{"formula": "Σ3 (111)[1-10] symmetric tilt CSL boundary in CsCl-type RhAl with Rh substituted by Al", "case": "one antisite atom per 0.61 nm²", "xc": "PBEsol", "remark": "not checked against measurements; the fracture surfaces are metastable", "Rice-Wang change in the work of separation per antisite atom (negative if embrittling) (antisite atom at its most stable site on either fracture surface) [eV]": -1.02}